Calculated properties

| Formula | Symmetry | System | Functional | ¹¹B quadrupolar coupling constant C_Q [MHz] | η | Integrated spin magnetization in the atom's Voronoi volume [electrons] | N_s↑ − N_s↓ in the atom's PAW sphere [electrons] | p contribution to the site's PAW-sphere spin magnetisation [electrons] |
|---|---|---|---|---|---|---|---|---|
| BN | F-43m | interstitial B, charge 0, spin 1/2, about C2v symmetry, nucleus: B with 4 N at 1.43 to 1.60 Å, 1.43 Å from the atom with the most spin, mean of 2 alike | HSE06 | 0.69 | 0.49 | -0.004 | -0.003 | -0.011 |